Simulation summary

[DFT-HSE06] bixbyite In2O3, C_O defect, charge +3, spin 1/2, about C1 symmetry, nucleus: In with 5 O at 2.04 to 2.33 Å, 3.8 Å from the atom with the most spin (remark: this charge is never the stable one; the isotropic part lacks core polarization): A_iso(¹¹⁵In) = 184 MHz, ¹¹⁵In dipolar hyperfine coupling T (A∥ = A_iso + 2T) = 5.35 MHz